According to HSE06, manganese tantalum oxide (Mn$_{3}$Ta$_{2}$O$_{8}$) (#88) has a calculated smallest direct band-gap energy E$_{g}$,dir of 3.73 eV.